WC run on ordered SrHf0.5Ti0.5O3 (I4/m) (remark: doubtful: it includes the strain energy of another functional's geometry) finished: energy of mixing from SrTiO3 and SrHfO3 in the I4/mcm structure = 9.513 meV/atom